Simulation summary

According to ωB97M-V//ωB97X-D3(BJ), the gas-phase dissociation Ge(dmamp)⁺ → Ge + dmamp⁺ (rearranged) (dmamp: 1-dimethylamino-2-methyl-2-propoxo) (remark: not checked against measurements; an atom's spin-orbit lowering may be too small) has a dissociation energy at 0 K of 3.76 eV.

According to ωB97M-V//ωB97X-D3(BJ), the gas-phase dissociation TaCl(OMe)⁻ → Ta(OMe)⁻ + Cl (remark: not checked against measurements; a ground state's spin is unsure) has a dissociation energy at 0 K of 5.97 eV.

At the ωB97M-V//ωB97X-D3(BJ) level, the gas-phase dissociation SnMe2(NH2)⁺ → SnMe(NH2) + CH3⁺ (remark: not checked against measurements) shows a dissociation energy at 0 K of 4.79 eV.

According to ωB97M-V//ωB97X-D3(BJ), the gas-phase dissociation ZrF(NMe2)⁺ → ZrF⁺ + NMe2 (remark: not checked against measurements) has a dissociation energy at 0 K of 4.43 eV.

At the ωB97M-V//ωB97X-D3(BJ) level, the breakup of the loosely bound anionic complex CHClBr2⁻ into free Br⁻ and neutral CHClBr in vacuum (remark: not checked against measurements) shows a dissociation energy at 0 K of 0.49 eV.

According to ωB97M-V//ωB97X-D3(BJ), the gas-phase dissociation ZnCl(acac)⁺ → ZnCl + acac⁺ (rearranged) (acac: acetylacetonato) (remark: not checked against measurements) has a dissociation energy at 0 K of 3.67 eV.

At the ωB97M-V//ωB97X-D3(BJ) level, the gas-phase dissociation SnCl2(NEtMe)⁺ → SnCl(NEtMe)⁺ + Cl (remark: not checked against measurements; the ion is at best metastable) shows a dissociation energy at 0 K of 2.10 eV.

At the ωB97M-V//ωB97X-D3(BJ) level, the unimolecular decomposition SOF⁻ → O + SF⁻ in vacuum (remark: not checked against measurements) shows a dissociation energy at 0 K of 4.46 eV.